formula, system, method, remark, ¹⁷O QCC (C_Q) [MHz], η (EFG)
amorphous InGaZnO4 of low density (5.24 g/cm³), "O atom (of a hydroxyl; neighbours Ga at 1.94 Å (which has 4 O), Zn at 2.11 Å (4 O), In at 2.24 Å (6 O); H at 0.974 Å; 0.97 Å from the defect) at interstitial H (charge +1; as a hydroxyl; nearest metals Ga at 2.3 Å, Zn at 2.6 Å, In at 2.6 Å, Zn at 3.1 Å and Zn at 3.4 Å)", HSE06 on r²SCAN geometries, "such values missed their lab check; a learned potential made the glass; the sign means little, as η is near 1", -5.49, 0.93